AlH2* dissociation to AlH* + H* at the (110) surface of molybdenum was studied in RPBE//rev-vdW-DF2 (remark: no saddle, as the path falls straight to the products; the top lies below the separated reactants or products), where its energy of the proposed path's top above the adsorbed reactant equals -0.02 eV.

Within RPBE//rev-vdW-DF2, HCO* dissociation to CO* + H* at the (0001) surface of ruthenium (remark: no saddle, as the path falls straight to the products) is found to have an energy of the proposed path's top above the adsorbed reactant of 0.00 eV.

Within optB88-vdW//rev-vdW-DF2, the reaction Ti(CH2)(CH3)Cp2* → Ti(CH3)Cp2* + CH2* on Al-terminated Al3Ti(110) (remark: the same calculation in rev-vdW-DF2 missed its lab check; no saddle was found on the path) is found to have an energy of the proposed path's top above the adsorbed reactant of 0.56 eV.

the reaction Al(C2H5)2(CH3)* → Al(C2H5)2* + CH3* on Al-terminated Al3Ta(110) was studied in rev-vdW-DF2 (remark: this method missed its lab check; no saddle, as the path falls straight to the products; the top lies below the separated reactants or products), where its energy of the proposed path's top above the adsorbed reactant equals 0.06 eV and its energy of the proposed path's top relative to the gas-phase reactant equals -1.29 eV.

Within r²SCAN+rVV10//rev-vdW-DF2, the reaction Mo((CH3)3CN)2(CH3NCH2)(N(CH3)2)* → Mo((CH3)3CN)2(N(CH3)2)* + CH3NCH2* on Mo/N-terminated β-Mo2N(001) (remark: the same calculation in rev-vdW-DF2 missed its lab check; the program warned about an electronic state; no saddle, and the path may rise further) is found to have an energy of the proposed path's top above the adsorbed reactant of 0.19 eV.

the surface reaction HCl(ads) → Cl(ads) + H(ads) on Al-terminated RuAl(100) was studied in RPBE//rev-vdW-DF2 (remark: no saddle was found on the path), where its energy of the proposed path's top above the adsorbed reactant equals 0.08 eV and its energy of the proposed path's top relative to the gas-phase reactant equals 0.03 eV.

SiCl3* dissociation to SiCl2* + Cl* at the (211) surface of rhodium was studied in rev-vdW-DF2 (remark: this method missed its lab check; no saddle was found on the path), where its energy of the proposed path's top above the adsorbed reactant equals 0.09 eV.

Within rev-vdW-DF2, scission of surface-bound Al(CH3)3I into surface-bound Al(CH3)2I and CH3 on the Al/Sc termination of Al3Sc(111) (remark: this method missed its lab check; an adsorbate has partly split; no saddle, as the path falls straight to the products) is found to have an energy of the proposed path's top above the adsorbed reactant of 0.47 eV.

the reaction Zn(Me-amd)* → Zn* + Me-amd* on Ir(111) (Me-amd: N,N'-dimethylacetamidinate) was studied in r²SCAN+rVV10//rev-vdW-DF2 (remark: the same calculation in rev-vdW-DF2 missed its lab check; no saddle was found on the path; the top lies below the separated reactants or products), where its energy of the proposed path's top above the adsorbed reactant equals -0.01 eV.

Within r²SCAN+rVV10//rev-vdW-DF2, the reaction AlCpI2* → AlI2* + (Cp)* on Al-terminated γ-TiAl(110) (remark: the same calculation in rev-vdW-DF2 missed its lab check; no saddle was found on the path; the slab's lower magnetic state isn't used) is found to have an energy of the proposed path's top above the adsorbed reactant of 0.86 eV and an energy of the proposed path's top relative to the gas-phase reactant of -1.02 eV.

Within optB88-vdW//rev-vdW-DF2, the reaction SiBrI3* → SiI3* + Br* on Si-terminated Mo3Si(110) (remark: the same calculation in rev-vdW-DF2 missed its lab check; it probably has a faster way to split; no saddle was found on the path) is found to have an energy of the proposed path's top above the adsorbed reactant of 0.42 eV and an energy of the proposed path's top relative to the gas-phase reactant of -2.07 eV.

WOCl2* dissociation to WCl2* + O* at the (110) surface of tungsten was studied in optB88-vdW//rev-vdW-DF2 (remark: the same calculation in rev-vdW-DF2 missed its lab check; no saddle, as the path falls straight to the products), where its energy of the proposed path's top above the adsorbed reactant equals 0.36 eV.